DFT results

When intermetallic ScNiZn3 [No. 221] is calculated with optB86b-vdW, the density of states within about 0.4 eV of the Fermi energy is 0.571 states/eV per atom.

We ran vdW-DF2 on W on the Nb site in intermetallic NbAu2 [No. 139] (1 in 9) and found that its density of states within about 0.4 eV of the Fermi energy is 0.691 states/eV per atom.

We ran DFT (PBEsol) on HfW2RuO8 (hafnium tungsten ruthenium oxide) [No. 35] and found that its density of states within about 0.4 eV of the Fermi energy is 0.329 states/eV per atom, its shear modulus (VRH average) is 106.8 GPa, its E_Hill is 281.4 GPa, its VRH Poisson's ratio is 0.318, its polycrystalline longitudinal sound velocity is 6.487 km s⁻¹ and its aggregate shear-wave velocity VS is 3.354 km s⁻¹.

We ran hybrid DFT (HSE06) on As on the Si site in hexagonal yttrium disilicide (1 in 24) and found that its density of states within about 0.4 eV of the Fermi energy is 0.426 states/eV per atom.

When a neutral Ir-on-Y antisite (6-fold site) in intermetallic Y5Ir3 [No. 9] (32-atom cell) is calculated with DFT (PBEsol), the density of states within about 0.4 eV of the Fermi energy is 0.661 states/eV per atom.

When NbRuGe (niobium ruthenium germanide) [No. 187] is calculated with optB88-vdW, the density of states within about 0.4 eV of the Fermi energy is 0.566 states/eV per atom.

When intermetallic Gd2Pd6In [No. 164] is calculated with DFT (r2SCAN), the density of states within about 0.4 eV of the Fermi energy is 0.352 states/eV per atom, the spin polarisation in the vicinity of the Fermi level is 5.73 %, the shear modulus (VRH average) is 23.92 GPa, the E_Hill is 67.18 GPa, the elastic tensor component C11 is 183.6 GPa and the elastic tensor component C12 is 85.16 GPa.

We ran DFT (r2SCAN) on Ge on the As site in InGaAsSb [No. 99] (1 in 8) and found that its density of states within about 0.4 eV of the Fermi energy is 0.351 states/eV per atom.

We ran DFT (r2SCAN) on a neutral Ru-on-Zr antisite (11-fold site) in ZrRuSi (zirconium ruthenium silicide) [No. 9] (36-atom cell) (remark: doubtful: the average over energy may be far from the value at the Fermi level itself, and can even change the other way) and found that its density of states within about 0.4 eV of the Fermi energy is 0.410 states/eV per atom.

When a neutral Ga-on-In antisite in InGa3AsSb3 [No. 160] (32-atom cell) is calculated with optB88-vdW, the density of states within about 0.4 eV of the Fermi energy is 0.072 states/eV per atom.

We ran HISS on Al on the Zn site in intermetallic ZrAgZn2 [No. 123] (1 in 16) and found that its density of states within about 0.4 eV of the Fermi energy is 0.419 states/eV per atom.

When vanadium on the Nb site (site 1 of 2) in monoclinic Nb6C5 (1 in 18) is calculated with BEEF-vdW, the density of states within about 0.4 eV of the Fermi energy is 0.374 states/eV per atom.

We ran DFT (PBEsol) on Pb on the Ge site in PdTi2Ge2 (palladium titanium germanide) [No. 127] (25% Pb) and found that its density of states within about 0.4 eV of the Fermi energy is 0.798 states/eV per atom.

When a neutral Ba vacancy defect (18-fold site) in intermetallic Ba3Ga5 [No. 194] (32-atom cell) is calculated with r2SCAN+SOC, the density of states within about 0.4 eV of the Fermi energy is 0.393 states/eV per atom.

We ran DFT (PBEsol) on Zn substituting for Pt (next to 4 Ag and 8 Pt) in ZrPt6Ag [P4/mmm] (8.33% Zn) and found that its density of states within about 0.4 eV of the Fermi energy is 0.633 states/eV per atom.

We ran mBEEF on BaAuIn2Ge [I4mm] and found that its density of states within about 0.4 eV of the Fermi energy is 0.345 states/eV per atom.

We ran r2SCAN+SOC on a neutral Sr interstitial in Sr2SnGe2 [P4/mbm] (30-atom cell) (remark: doubtful: the cell's symmetry or starting geometry may have kept it from a lower structure) and found that its density of states within about 0.4 eV of the Fermi energy is 0.358 states/eV per atom.

When Mg3Ir2RhSn3 [P-62m] is calculated with r2SCAN+SOC, the density of states within about 0.4 eV of the Fermi energy is 0.403 states/eV per atom.

When intermetallic TaMoNb4W10 [No. 38] is calculated with DFT (r2SCAN), the density of states within about 0.4 eV of the Fermi energy is 0.447 states/eV per atom and the alloy formation enthalpy from the Cmcm parent compounds TaNb2W5 and MoNb2W5 is -0.627 meV/atom.

We ran DFT (r2SCAN) on Cu on the Mn site in intermetallic CrMnRh6 [No. 123] (1 in 4) and found that its density of states within about 0.4 eV of the Fermi energy is 1.091 states/eV per atom, its spin polarisation in the vicinity of the Fermi level is 27.71 %, its total spin magnetic moment of the cell is 15.43 μB and its highest spin moment of any atom is 3.851 μB.

We ran optB88-vdW on a neutral Ta-on-Hf antisite (site 1 of 2) in Hf3TaSe8 (hafnium tantalum selenide) [No. 164] (36-atom cell) and found that its density of states within about 0.4 eV of the Fermi energy is 0.323 states/eV per atom.

We ran vdW-DF-cx on Ta on the Ti site in dititanium carbide [No. 141] (1 in 16) and found that its density of states within about 0.4 eV of the Fermi energy is 0.551 states/eV per atom.

When a neutral La-on-Fe antisite in C15 LaFe2 [Fd-3m] (24-atom cell) is calculated with hybrid DFT (HSE06), the density of states within about 0.4 eV of the Fermi energy is 0.630 states/eV per atom, the spin polarisation in the vicinity of the Fermi level is -24.79 %, the total spin magnetic moment of the cell is 35.19 μB and the highest spin moment of any atom is 3.048 μB.

When Pd7SnP2Te2 [No. 139] is calculated with DFT (r2SCAN), the density of states within about 0.4 eV of the Fermi energy is 0.377 states/eV per atom.

We ran vdW-DF2 on intermetallic La2CuSn4 [No. 6] and found that its density of states within about 0.4 eV of the Fermi energy is 0.354 states/eV per atom.

We ran DFT (r2SCAN) on Ge on the Ga site (site 3 of 3) in intermetallic Mg2AgGa8 [No. 65] (1 in 24) and found that its density of states within about 0.4 eV of the Fermi energy is 0.329 states/eV per atom.

We ran OFR2 on intermetallic Ba2Ir3AgSn4 [No. 21] and found that its density of states within about 0.4 eV of the Fermi energy is 0.685 states/eV per atom.

We ran DFT (r2SCAN) on a neutral O vacancy defect in NpOS [No. 129] (24-atom cell) (remark: doubtful: the cell isn't fully relaxed) and found that its density of states within about 0.4 eV of the Fermi energy is 0.483 states/eV per atom, its spin polarisation in the vicinity of the Fermi level is 98.72 %, its total spin magnetic moment of the cell is 26 μB and its highest spin moment of any atom is 3.331 μB.

When a neutral Y vacancy (site 2 of 2) in CaY2HfP4 [P2/m] (32-atom cell) is calculated with DFT (r2SCAN), the density of states within about 0.4 eV of the Fermi energy is 0.342 states/eV per atom.

When Nb3Se4 (niobium selenide) [No. 176] is calculated with DFT (PBEsol), the density of states within about 0.4 eV of the Fermi energy is 0.411 states/eV per atom.

We ran DFT (r2SCAN) on Hf4GaGeC2 [P-6m2] and found that its density of states within about 0.4 eV of the Fermi energy is 0.302 states/eV per atom.

We ran DFT (PBEsol) on a neutral Pd-on-Ni antisite in Pt4Pd3Ni [C2/m] (32-atom cell) and found that its density of states within about 0.4 eV of the Fermi energy is 1.529 states/eV per atom, its spin polarisation in the vicinity of the Fermi level is -12.66 %, its total spin magnetic moment of the cell is 5.481 μB and its highest spin moment of any atom is 0.754 μB.